Calculated properties

[LAK on r²SCAN geometries] tin-doped AlP (F-43m) with a dopant concentration of 3.8×10²⁰ atoms/cm³ (1.56% of the aluminum replaced), periodically repeated neutral dopants, lattice constants fixed at the undoped r2SCAN values, no SOC (remark: not checked against measurements): band velocity relative to the undoped band's (corrected for the array's band folding, at the Fermi surface) = 0.97, spectral weight kept by the unfolded band (at the Fermi surface) = 95 %, share of the band on Sn (at the Fermi surface) = 5.9 %, share of the band on the replaced atom before doping (at the Fermi surface) = 0.9 %
[LDA on rescaled PBEsol geometries] Ni in Fm-3m, #225, (243) facet, non-reconstructed, misoriented from the (111) plane (remark: not checked against measurements): work function = 5.1 eV [measured: Ni (Fm-3m): work function 5 eV (approximate value, photoelectric)]
[transition-state theory on rev-vdW-DF2//r²SCAN+rVV10] Ge(111), with one H on each top Ge atom, reaction Ge-H* + WF6 → Ge-WF5* + HF (ligand exchange on a hydrogen-ended surface), 1.25 nm² cell (remark: not checked against measurements): log10 of the rate constant of crossing the barrier in s⁻¹ (from the adsorbed state, 300 °C) = -2.7, log10 of the rate constant of crossing the barrier in s⁻¹ (from the adsorbed state, 400 °C) = -0.6
[optB86b-vdW] bilayer In2S3 in the α-In2Se3 structure with oppositely polarized layers (tetrahedral sides inward, AcBbA BcCaB stacking), compressed along the stacking direction at 2 GPa, stacking written bottom first, anions in caps (remark: not checked against measurements; a layer's own planes slip at some shifts, so it may keep its form only by symmetry): valence band maximum relative to the vacuum above = -7.171 eV, conduction band minimum relative to the vacuum above = -6.227 eV
[PBEsol ΔSCF on r²SCAN+rVV10 geometries] hydroxyl-terminated α-Al2O3(0001) at a bridging OH coverage of 15.3 nm⁻², C atom (bonded to 3 H and O; one of 3 alike) of intact adsorbed Al(OMe)3, coverage 0.73 × 10¹⁴ cm⁻² (remark: not checked against measurements): core-level C 1s binding-energy shift (relative to C bonded to 3 H and O in gaseous Al(OMe)3) = -1.19 eV
[HSE06] Ga substituting for As near the interface of Al2O3 with the cation-terminated In0.5Ga0.5As(001) surface, interface 2: lower cation-terminated In0.5Ga0.5As(001) against Al2O3, depth in In0.5Ga0.5As: 0.7 Å, nearest neighbors of site: 2 Ga + 2 In (remark: one site in one model; one charge is only metastable; its depth differs with its charge; this method missed its lab check): vertical level above valence band of In0.5Ga0.5As (charge -1 to -2) = 1.06 eV, relaxation energy after the vertical transition (charge -1 to -2) = 0.31 eV, vertical level above valence band of In0.5Ga0.5As (charge -2 to -1) = 0.46 eV, relaxation energy after the vertical transition (charge -2 to -1) = 0.28 eV, mass-weighted displacement ΔQ between the charge states (-1/-2) = 3.9 amu^½ Å
[harmonic transition-state theory on r²SCAN+rVV10//rev-vdW-DF2] reaction Mo(CH2CHCH2)Cp(CO)2* + O* → MoCp(CO)2* + CH2CH(CH2)O* on Mo(321) (remark: the same calculation in rev-vdW-DF2 missed its lab check on barriers; the path may rise further; the barrier may be far too high, as the path may not begin at the reactant's lowest pose; only an estimate, as no saddle converged): log10 of the backward rate constant in s⁻¹ (300 °C, per site at unit coverages) = 0.6
[r2SCAN] AlN in the flat-layer P6_3/mmc-type hexagonal structure (planarity imposed), with Zn on 4.17% and Sn on 4.17% of cation sites, fully relaxed, single Al44Zn2Sn2N48 SQS (remark: not checked against measurements): lattice constant a = 3.311 Å, lattice constant c = 4.212 Å
[CCSD(T)//ωB97X-D3(BJ)] gas-phase proton-transfer reaction SiH3N(CH3)2 + PH3 → CH3N(CH3)SiH2PH2 + H2 (remark: the same calculation in ωB97M-V missed its lab check on activation energies): activation enthalpy at 298 K (from separated reactants, singlet path) = 221.0 kJ/mol
[RPBE//rev-vdW-DF2] elementary step N2O* → NO* + N* on O-covered Ir(111) with 9.7 preadsorbed O atoms per nm², slab cell with a surface area of 1.03 nm² (remark: not checked against measurements; the layer rearranges into a higher form than its reference, and a lower one may exist; the search may have missed a lower arrangement of the layer): reaction energy (each species adsorbed separately) = 1.13 eV
[ωB97M-V/C-PCM//B3LYP-D4] the aqueous cleavage of the Ge-Ge bond of GeH2(GeH3)-GeH3 (a cluster model of germanium) by HF, 6 further explicit waters, etchant at 1 mol/L, direct path with no adduct (remark: this method missed its lab check; the change with temperature is unreliable; ωB97M-V's barriers for Ge and SiGe are far above those from measured etch rates): log10 of the Eyring rate per bond in s⁻¹ (80 °C, 1 mol/L of etchant) = -13.1
[rev-vdW-DF2] OH-terminated α-cristobalite SiO2(101) with 4.9 single Si-OH groups per nm², band of the bend of CH bonded to two C and Ru (mixed with the Si-O stretch of OH bonded to Ru and Si; the 5th highest in wavenumber of 5 such; 7 modes per cell) at the reacting site before the step O-Ru(C5H5)* + H2O → O-Ru(OH)* + CpH (earlier: RuCp2 binds at O-H and loses Cp as CpH), 1.6 nm² per periodic cell (remark: not checked against measurements): infrared intensity (per cell, field normal to the surface) = 83 km/mol
[r²SCAN with half a core hole] amorphous In-Zn-O with In:Zn = 1:5, O atom (neighbours Zn at 2.00 Å (which has 5 O), Zn at 2.02 Å (5 O), Zn at 2.06 Å (4 O), Zn at 2.17 Å (5 O), In at 2.17 Å (6 O)), pristine structure from quench run 3, 1 eV line broadening, absolute energy scale set by the measured peak of ZnO (remark: not checked against measurements; a learned potential made the glass): peak cross-section of the O K-edge absorption (1st of 2 peaks) = 0.79 Mb, peak cross-section of the O K-edge absorption (2nd of 2 peaks) = 1.15 Mb
[HSE06] β-Ga2O3 in C2/m, Be on Ga's site next to S on O's site, in its lowest form at each charge (remark: not checked against measurements): transition level above the valence band top at a hydrostatic volume change of -1.5% (+1/-1) = 2.103 eV, transition level above the valence band top at a hydrostatic volume change of +1.5% (+1/-1) = 2.084 eV, transition level above the valence band top at -2% biaxial strain in the (001) plane (+1/-1) = 2.110 eV, transition level above the valence band top at +2% biaxial strain in the (001) plane (+1/-1) = 1.973 eV, transition level above the valence band top at -1% strain under uniaxial stress along [100] (+1/-1) = 2.111 eV, transition level above the valence band top at +1% strain under uniaxial stress along [100] (+1/-1) = 2.070 eV
[DD-PBE0 on r²SCAN geometries] Rh atom dissolved interstitially in amorphous MgAl2O4, +1 charge state, Fermi level at the middle of the gap, averaged over supercells using the most stable site in each (remark: not checked against measurements; a learned potential made the glass): solution energy (against a free Rh atom) = -2.27 eV
[CCSD(T)//ωB97X-D3(BJ)] gaseous Pt(MeCp), name: (methylcyclopentadienyl)platinum (remark: not checked against measurements; includes a large, rough spin-orbit shift): anion vertical detachment energy (the anion is rearranged) = 1.98 eV